Within RPBE, LaNiRhGa2(1 1 2) (space group P4/nmm) (remark: on (112), next to La and Rh) is found to have an E_ads(dissociated CH4, adjacent fragments, RPBE) of 0.54 eV. The (01-12) surface of SrO (space group R-3m) was studied in RPBE (remark: on (01−12), C next to Sr, H to O), where its E_ads(dissociated CH4, adjacent fragments, RPBE) equals 0.21 eV. Within RPBE, Sc2CoGa(1 1 0) (space group Fm-3m) (remark: on (110), next to Co and Sc) is found to have an E_ads(dissociated CH4, adjacent fragments, RPBE) of -0.56 eV. Within RPBE, La3ThRu6Os2(02-21) (space group R-3m) (remark: on (02−21), C next to La and Ru, H to Ru and Th) is found to have an E_ads(dissociated CH4, adjacent fragments, RPBE) of -0.58 eV. Within RPBE, LuPtSn(1 1 1) (space group F-43m) (remark: on the Lu side of (111), nearest to Lu and Pt) is found to have an E_ads(dissociated CH4, adjacent fragments, RPBE) of 0.03 eV. PtSbSe(1 0 0) (space group P213) was studied in RPBE (remark: on (100), C next to Pt, H to Se), where its E_ads(dissociated CH4, adjacent fragments, RPBE) equals 1.66 eV. ScNiAl2(0 1 0) (space group Cmcm) was studied in RPBE (remark: on (010), C next to Sc, H to Al and Sc), where its E_ads(dissociated CH4, adjacent fragments, RPBE) equals 0.25 eV.